Within r²SCAN, against HSE06's band edges, a nickel substitutional on copper in monoclinic Al₂CuLiS₄ (Pc) is found to have a defect donor level below the conduction band edge of 2.72 eV, an acceptor charge transition level referenced to the VBM of 2.95 eV, a deepest defect energy level (above the VBM or below the CBM, whichever is closer) of 1.25 eV, an acceptor PL peak energy of 2.40 eV and a classical barrier for nonradiative carrier capture of 4.55 eV. A phosphorus substitutional on sulfur in tetragonal LiRbS₂Zn (I4̄m2) was studied in r²SCAN+rVV10, against HSE06's band edges, where its defect donor level below the conduction band edge equals 2.91 eV, its depth of the impurity acceptor level above the top of the valence band equals 1.78 eV and its deepest defect energy level (above the VBM or below the CBM, whichever is closer) equals 1.78 eV. Within r²SCAN, against HSE06's band edges, a nitrogen substitutional on oxygen in cubic zirconium oxysulfide is found to have a defect donor level below the conduction band edge of 2.63 eV, an acceptor charge transition level referenced to the VBM of 0.91 eV and an energy depth of the deepest N-related level of 0.91 eV. A phosphorus substitutional on sulfur in rhombohedral KS₂Y (R3̄m) was studied in r²SCAN+rVV10, against HSE06's band edges, where its defect donor level below the conduction band edge equals 2.50 eV, its depth of the impurity acceptor level above the top of the valence band equals 1.34 eV and its deepest defect energy level (above the VBM or below the CBM, whichever is closer) equals 1.34 eV. Within r²SCAN, against HSE06's band edges, a gallium substitutional on germanium in orthorhombic CsFGeO (Pna2₁) is found to have a defect donor level below the conduction band edge of 2.42 eV, an acceptor charge transition level referenced to the VBM of 1.89 eV and a deepest defect energy level (above the VBM or below the CBM, whichever is closer) of 1.89 eV. An interstitial hydrogen atom in monoclinic Al₄B₂BeO₁₀ (P2₁/c) was studied in r²SCAN, against HSE06's band edges, where its defect donor level below the conduction band edge equals 3.25 eV, its acceptor charge transition level referenced to the VBM equals 5.18 eV and its deepest defect energy level (above the VBM or below the CBM, whichever is closer) equals 3.25 eV. Within r²SCAN+rVV10, against HSE06's band edges, an interstitial hydrogen atom in monoclinic Al₂As₇Ga₄In₂Sb (Pm) is found to have a defect donor level below the conduction band edge of 0.64 eV, an acceptor charge transition level referenced to the VBM of 0.55 eV, a deepest defect energy level (above the VBM or below the CBM, whichever is closer) of 0.55 eV and a defect formation energy of interstitial hydrogen in the +1 charge state for EF at the top of the valence band of 1.42 eV. An interstitial hydrogen atom in scheelite-type hafnium germanate was studied in r²SCAN, against HSE06's band edges, where its defect donor level below the conduction band edge equals 1.87 eV, its acceptor charge transition level referenced to the VBM equals 4.34 eV, its deepest defect energy level (above the VBM or below the CBM, whichever is closer) equals 1.87 eV and its defect formation energy of the +1 hydrogen interstitial at the valence band edge with respect to gaseous H₂ equals -1.64 eV.